| formula | system | functional | remark | ⁷¹Ga quadrupole coupling constant (C_Q) [MHz] |
|---|---|---|---|---|
| amorphous InGaZnO4 (cooled at 270 K/ps) | Ga atom (bonded to 5 O; to 6 O without the defect; 2.25 Å from the defect) at interstitial H (charge -1; as a hydroxyl; nearest metals Ga at 2.2 Å, Ga at 2.3 Å, Ga at 2.6 Å, Zn at 2.7 Å and Ga at 2.8 Å) | LAK on r2SCAN geometries | such values missed their lab check; a learned potential made the glass; metals trap two of the electrons, and in HSE06 such forms are almost never as stable as charge +1; includes a lasting rearrangement of the glass | 17.3 |